{"formula": "clean, distorted cubic TaN(100) surface", "case": "surface Ta atom (bonded to 5 N, and to O of the adsorbate; 0.4 Å below the adsorbate-free surface's top heavy atom) beside intact adsorbed acetone, adsorption density 0.65 nm⁻²", "xc": "r2SCAN on r2SCAN+rVV10 geometries", "remark": "the thin slab distorts; the surface is metastable, as it has a lower form", "initial-state Bader charge of Ta (no core hole) [e]": 2.16, "Bader atomic charge q(Ta) in the core-hole final state, hole charge counted [e]": 1.70}
{"formula": "clean anatase TiO2(101)", "case": "Ta atom (in C8H24N4Ta; bonded to 4 N, and to 3 O of the surface) of the adsorbed product of the step Ta(NMe2)5 → Ta(NMe2)4* + NMe2*, adsorption density 0.86 nm⁻²", "xc": "r2SCAN on r2SCAN+rVV10 geometries", "remark": "the product may have lower forms", "initial-state Bader charge of Ta (no core hole) [e]": 2.72, "Bader atomic charge q(Ta) in the core-hole final state, hole charge counted [e]": 2.47, "gain in QTAIM electron population of the adsorbate due to the core hole (exaggerates the charge transfer)": 0.50}
{"formula": "orthorhombic rhodium silicide (RhSi)", "sg": "No. 62", "case": "one extra Ta atom, occupying a Rh site after displacing its Rh atom", "xc": "DFT (r2SCAN)", "QTAIM atomic charge q(Ta) [e]": 1.32, "Ta site moment, m(Ta) [μ_B]": 0, "relaxation volume [Å³]": 26.3, "shortest tantalum-rhodium distance [angstrom]": 2.46, "shortest tantalum-silicon distance [angstrom]": 2.53}
{"formula": "hexagonal palladium silicide (Pd2Si)", "sg": "No. 189", "case": "tantalum on the silicon site, energetically preferred site among the inequivalent ones", "xc": "DFT (r2SCAN)", "QTAIM atomic charge q(Ta) [e]": 1.62, "Ta site moment, m(Ta) [μ_B]": 0, "relaxation volume [Å³]": 8.8, "shortest tantalum-palladium distance [angstrom]": 2.55, "shortest tantalum-silicon distance [angstrom]": 3.05}
{"formula": "amorphous Al2O3 between TaN(001) electrodes with 4.8 more O per nm²", "case": "Ta atom (bonded to 1 C at 1.82 Å and 5 N at 2.14 to 2.67 Å; bonded to the added C; 0.3 Å outside the electrode's outer plane) at C on O's site (2.1 Å into the amorphous Al2O3 from the electrode's outer plane) in a stack", "xc": "DFT (r2SCAN)", "remark": "one small model of the interface; the stack has a lower, rebuilt form", "ground-state atoms-in-molecules (AIM) charge on Ta [e]": 2.12}
{"formula": "β-Si3N4(0001) surface with 6.0 NH2 and 6.0 NH groups per nm²", "case": "Ta atom (in Cl4Ta; bonded to 4 Cl, and to N of the surface) of the adsorbed product of the step N-H* + TaCl5 → N-TaCl4* + HCl, adsorption density 0.67 nm⁻²", "xc": "r2SCAN on r2SCAN+rVV10 geometries", "remark": "the product may have lower forms", "initial-state Bader charge of Ta (no core hole) [e]": 2.46, "Bader atomic charge q(Ta) in the core-hole final state, hole charge counted [e]": 2.21, "gain in QTAIM electron population of the adsorbate due to the core hole (exaggerates the charge transfer)": 0.52}
{"formula": "cubic tungsten (W)", "sg": "No. 223", "case": "tantalum diffusion via vacancies, substitutional on the W site, paired with V_W", "xc": "DFT (r2SCAN)", "Bader atomic charge of tantalum in the transition-state configuration [e]": 0.73, "m_Ta at the TS [μ_B]": 0, "relaxation volume at the saddle point [Å³]": -4.0, "nearest tantalum-tungsten distance at the transition state [angstrom]": 2.54}
{"formula": "hexagonal niobium nitride (NbN)", "sg": "No. 187", "case": "tantalum diffusing interstitially", "xc": "DFT (r2SCAN)", "Bader charge on Ta in the most stable configuration [e]": 1.80, "magnetic moment of Ta in the lowest-energy state [μ_B]": 0, "defect relaxation volume in the ground state [Å³]": 33.4, "shortest Ta-N distance in the lowest-energy state [angstrom]": 2.11}